Simulation summary

Mg4B6O13 (space group I-43m, no. 217) / GW (G₀W₀@r2SCAN) / calculated band gap 8.30 eV
La2NCl3 (space group Ibam, no. 72) / DFT-HSE06 / calculated band gap 4.47 eV
Ba5As9 (space group Fdd2, no. 43) / DFT-HSE06 / calculated band gap 0.00 eV
ThCu2NaCl8 (space group P-1, no. 2) / DFT-HSE06 / calculated band gap 1.05 eV
AlGaBi2O6 (space group P21/c, no. 14) / DFT-r2SCAN / calculated band gap 3.11 eV
SnUIn2Se4 (space group P2/m, no. 10) / r2SCAN+rVV10 / calculated band gap 0.08 eV
GaZnKCl4 (space group P21/m, no. 11) / DFT-HSE06 / calculated band gap 4.77 eV
ZrCuF6 (space group C2/m, no. 12) / DFT-HSE06 / calculated band gap 4.78 eV
PuZnRbTe3 (space group Cmcm, no. 63) / DFT-HSE06 / calculated band gap 1.64 eV
LaNa2KBr6 (space group R3, no. 146) / r2SCAN+rVV10 / calculated band gap 4.46 eV
VCoCa2O6 (space group P21/m, no. 11) / DFT-HSE06 / calculated band gap 2.50 eV
DyCaCsCl6 (space group P312, no. 149) / r2SCAN+rVV10 (remark: 4f levels left out) / calculated band gap 6.09 eV